Simulation summary

Q: What does rSCAN give for Mn2Fe3Pt4Ni3 (Amm2, #38)?
A: The calculated energy band gap is 0.00 eV.

Q: What does LAK give for ordered Y3Sc0.5In0.5N4 (P2/m, #10)?
A: The conduction-band effective mass is 0.30 m_0.